Task: estimate the r2SCAN+rVV10 result for CaMn2Bi2 (P-3m1).
Answer: energy given off on taking up N2 3.39 eV per molecule

Task: estimate the DFT (r2SCAN) result for Ti5Nb4P (Cmcm) (species: N2).
Answer: energy given off on taking up N2 8.75 eV per molecule and mass that the first step takes up as N2 2.2 %